Computed values

crystal; space group; case; method; remark; result
SnCu2Pd2; C2/m; (0 0 1) slab, 13.6 Å slab; hybrid DFT (HSE06); -; vacuum work function 4.29 eV
Ir2TaZr; P4/mmm; (1 1 0) slab, 10.5 Å slab; r2SCAN+SOC; -; vacuum work function 4.17 eV
Ni5V; -; (110)-oriented film, ~9 Å thick ({311} of the parent cubic lattice), outermost Ni replaced by Cu; DFT-PBEsol; -; "average distance from each atom to its closest neighbor 2.382 Å; thickness between the outermost atoms 8.413 Å; nearest-neighbor distance between a substituted site and the rest of the film 2.422 Å"
Sb6S2Se3Te4; P1; neutral selenium vacancy (site 2 of 3), 30-atom supercell, referenced to the pure elements; HSE06+D3(BJ); doubtful: it includes the strain energy of another functional's geometry; E_f 1.69 eV